Calculated properties

Compound  Space group  Functional  Average volume per atom [A^3/atom]
Ag2MgSnS3Se  Cm  PET-OMAD-S+D3(BJ) (machine-learned potential)  23.2